Calculated properties

With r2SCAN, we obtain for RaTiSi3O9 (P-6c2, no. 188) a theoretical VBM–CBM gap of 3.67 eV.
With r2SCAN+rVV10, we obtain for La4ScSb5 (I4/mmm) a λ at the reflectance dip of 400 nm and a reflectance at the dip minimum of 37 %.
With r2SCAN, we obtain for K2H7P3O9 (P-1, no. 2) a distance to the convex hull of 18 meV per atom, an energy of cohesion of 4.20 eV/atom and a density ρ of 2.04 g/cm^3. Measurements on it find a density of 2 g/cm³ (triclinic, single crystal).
With r2SCAN, we obtain for LaNi3Pt2 (Cmmm, no. 65) a magnetic Curie temperature of 299 K, a mean-field critical temperature of 377 K, a Curie–Weiss θ of 377 K and an energy span of the magnon dispersion of 535 meV.
Calculations on Zr6AlSn2 (P-62m, no. 189) with r2SCAN yield a cell volume per atom of 22.5 Å³/atom.
Calculations on C15H8FNO2 (P-1, no. 2) with r2SCAN+rVV10 yield an E(VB) − E(VB−1) of 0.11 eV.
Calculations on CsNdHgTe3 (Cmcm, no. 63) with HSE06 (remark: 4f levels left out) yield a theoretical minimum vertical gap between the valence and conduction bands of 1.70 eV, a theoretical band gap with SOC of 1.47 eV and a theoretical SOC-corrected minimum direct gap of 1.47 eV.
With r2SCAN, we obtain for Ba6CuAg2 (P21/c, no. 14) a saturation magnetic polarisation J_s of 0.018 T and an electron spin polarisation at ε_F of -6 %.
With r2SCAN+U, we obtain for KU2(PO4)3 (R-3c, no. 167) a bulk modulus divided by modulus of rigidity of 2.73, a speed of longitudinal sound waves of 5.16 km/s, a speed of sound (transverse waves) of 2.56 km/s, a mean acoustic wave velocity of 2.87 km/s, a characteristic Debye temperature Θ of 333 K and a κ_L,min of 0.87 W/m-K.
With r2SCAN shifted to the HSE06 gap, we obtain for Rb3ErNb2O8 (P-3m1) (remark: 4f levels left out) a direct absorption onset at α = 1 μm⁻¹ of 6.07 eV, a theoretical energy difference ΔE (absorption onset minus band gap) of 0.10 eV, a direct absorption onset at α = 10 μm⁻¹ of 6.50 eV, a direct absorption coefficient at 589 nm of 0.00 per μm and an ideal solar cell efficiency for a 0.5 μm thick absorber with direct absorption only of 0.0 %.
With r2SCAN, we obtain for Ba2Ag3Ga4Sn (P-4m2, no. 115) a bulk modulus K of 55 GPa.
With r2SCAN, we obtain for La2NiGa7 (P4mm, no. 99) a shear modulus μ of 44.1 GPa, an elastic modulus (E) of 112 GPa, a transverse contraction ratio of 0.27, a density ρ of 7.04 g/cm^3, a bulk modulus −V(∂P/∂V) of 82.8 GPa and an A_U of 0.05.
Calculations on Ti4PdBi (C2/m, no. 12) with r2SCAN yield a cell volume per atom of 17.7 Å³/atom.
With r2SCAN, we obtain for TiTaRh (C2/m) a mean Bader charge on titanium atoms of 1.20 e, a mean Bader charge on tantalum atoms of 0.23 e and a mean Bader charge on rhodium atoms of -1.43 e.
With r2SCAN, we obtain for ordered Hf0.25Zr0.75Fe (P4/mmm, no. 123) an unscreened free-carrier plasma energy ħω_p of 3.78 eV, a smallest eigenvalue of the unscreened plasma frequency tensor of 3.18 eV, an energy of the lowest plasmon mode of 18.29 eV, an α_s (opaque sample) of 43 %, a daylight transmission at 10 nm thickness of 20 % and a width of the hyperbolic region of 0.00 eV.
Calculations on CaSnS3 (R-3, no. 148) with r2SCAN yield a shear modulus μ of 25.7 GPa, an elastic modulus (E) of 67.8 GPa, a transverse contraction ratio of 0.32, a density ρ of 3.53 g/cm^3, a bulk modulus −V(∂P/∂V) of 62.4 GPa and an A_U of 0.57.